First-principles data

Within DFT (r2SCAN), NaLaBe4N4 (P4/mcc) is found to have a density of 3.75 g/cm³ and a cohesive energy of 5.08 eV/atom.
SrCd2Br6 (#60) was studied in rev-vdW-DF2, where its density equals 4.85 g/cm³ and its energy above competing phases equals 40 meV/atom.
Ba3La3Rh11 (#156) was studied in DFT-PBE, where its density equals 9.05 g/cm³, its energy above competing phases equals 31 meV/atom, its cohesive energy equals 5.17 eV/atom and its states at Fermi level equals 0.86 per eV per atom.
Within DFT (r2SCAN), BaAl2 (#191) is found to have a density of 3.35 g/cm³, an energy above competing phases of 34 meV/atom, a cohesive energy of 3.34 eV/atom and a states at Fermi level of 0.64 per eV per atom.
Be3ZnPo2Te2 (C2) was studied in r²SCAN+rVV10, where its density equals 6.35 g/cm³, its energy above competing phases equals 22 meV/atom and its cohesive energy equals 3.21 eV/atom.
Within r²SCAN+rVV10, NaLuSnO4 (#62) is found to have a density of 7.08 g/cm³, an energy above competing phases of 57 meV/atom and a cohesive energy of 5.56 eV/atom.
AcTe (#221) was studied in DFT-PBE, where its density equals 8.73 g/cm³, its energy above competing phases equals 99 meV/atom, its cohesive energy equals 4.44 eV/atom and its states at Fermi level equals 0.81 per eV per atom.
BaAg2Al2 (#139) was studied in DFT-PBE, where its density equals 5.56 g/cm³, its energy above competing phases equals 67 meV/atom, its cohesive energy equals 2.99 eV/atom and its states at Fermi level equals 0.59 per eV per atom.
LaNi2Si2 (#139) was studied in DFT (r2SCAN), where its density equals 6.37 g/cm³, its cohesive energy equals 5.29 eV/atom and its states at Fermi level equals 0.71 per eV per atom.
SnGeTe2 (#160) was studied in r²SCAN+rVV10, where its density equals 6.27 g/cm³, its energy above competing phases equals 28 meV/atom and its cohesive energy equals 3.28 eV/atom.
Within DFT (r2SCAN), pyrite platinum diphosphide is found to have a density of 9.10 g/cm³, an energy above competing phases of -352 meV/atom and a cohesive energy of 4.94 eV/atom. Experiment gives it a density of 9.01 g/cm³ (298 K).
Within r²SCAN+rVV10, Li3B8N9 (#8) is found to have a density of 2.21 g/cm³ and a cohesive energy of 6.12 eV/atom.
Sr5La7Cu12O36 (C2) was studied in DFT (r2SCAN), where its density equals 6.74 g/cm³, its energy above competing phases equals 34 meV/atom and its cohesive energy equals 5.08 eV/atom.
Na3Ca2TaO6 (#70) was studied in r²SCAN+rVV10, where its density equals 4.70 g/cm³, its energy above competing phases equals -17 meV/atom and its cohesive energy equals 5.58 eV/atom.
MnNiP (#62) was studied in DFT (r2SCAN), where its density equals 6.72 g/cm³, its energy above competing phases equals -60 meV/atom, its cohesive energy equals 4.40 eV/atom and its states at Fermi level equals 0.42 per eV per atom.
aluminum antimonate (#109) was studied in DFT (r2SCAN), where its density equals 5.76 g/cm³, its energy above competing phases equals -110 meV/atom and its cohesive energy equals 5.23 eV/atom.
MgPtF6 (#148) was studied in DFT (r2SCAN), where its density equals 5.65 g/cm³ and its cohesive energy equals 4.01 eV/atom.
cubic titanium trialuminide was studied in DFT (r2SCAN), where its density equals 3.45 g/cm³, its cohesive energy equals 4.27 eV/atom and its states at Fermi level equals 0.553 per eV per atom. In the lab, TiAl3 (I4/mmm) shows a density of 3.3 g/cm³.
RbI7 (#14) (nonmagnetic calculation) was studied in r²SCAN+rVV10, where its density equals 4.54 g/cm³ and its cohesive energy equals 1.78 eV/atom.
Ir3Zn (#194) was studied in DFT (r2SCAN), where its density equals 18.92 g/cm³, its cohesive energy equals 5.64 eV/atom and its states at Fermi level equals 1.354 per eV per atom.
Within DFT (r2SCAN), Li2MgPb (#225) is found to have a density of 5.26 g/cm³, an energy above competing phases of 34 meV/atom, a cohesive energy of 2.23 eV/atom and a states at Fermi level of 0.22 per eV per atom.
BiHgO2Cl (#11) was studied in r²SCAN+rVV10, where its density equals 8.25 g/cm³, its energy above competing phases equals 34 meV/atom and its cohesive energy equals 3.11 eV/atom.
Within DFT (r2SCAN), Nb2NiSi2 (#8) is found to have a density of 6.88 g/cm³, an energy above competing phases of 77 meV/atom, a cohesive energy of 6.06 eV/atom and a states at Fermi level of 0.46 per eV per atom.
Within r²SCAN+rVV10, Tl2PdSe2 (#65) is found to have a density of 8.72 g/cm³, an energy above competing phases of 13 meV/atom, a cohesive energy of 3.33 eV/atom and a states at Fermi level of 0.12 per eV per atom.